Task: estimate the LDA result for a freestanding sheet of BiSbTe3 (space group R3m) (3L) (remark: doubtful).
Answer: electron affinity (EA) 4.7 eV

Task: estimate the PBEsol result for a (311)-oriented face-centered cubic elemental rhodium surface (film thickness 6.8 Å).
Answer: nearest-neighbor distance averaged over all atoms 2.577 Å, film thickness (nucleus to nucleus) 5.382 Å and shortest nearest-neighbor distance 2.569 Å

Q: What does EAM (force field) give for a (11-20)-oriented W2Ag surface (space group P-3m1) (film thickness 4.6 Å)?
A: The surface energy γ is 1.6 J/m^2.

Task: estimate the GLLB-SC result for TeO2 (tellurium(IV) oxide) (space group P4_32_12).
Answer: calculated energy gap 4.7 eV
As measured, it has an optical gap of 3.75 eV (α).